First-principles data

VASP (PBE) run on NV⁻ in diamond at (+0.5, +0.5, 0)% strain finished: zero-field splitting D = 2889 MHz, rhombic splitting E = 0.489 MHz, contact coupling a of ¹³C at C1 = 93.4 MHz, dipolar coupling b of ¹³C at C1 = 26.5 MHz
VASP (PBE) run on NV defect in the −1 charge state in zinc-blende SiC with germanium in the side position and tin in the back position at a strain of (+0.8%, +0.8%, 0%) finished: zero-field splitting D = 1547 MHz, contact coupling a of ¹³C at C1 = 76.1 MHz, dipolar coupling b of ¹³C at C1 = 21.4 MHz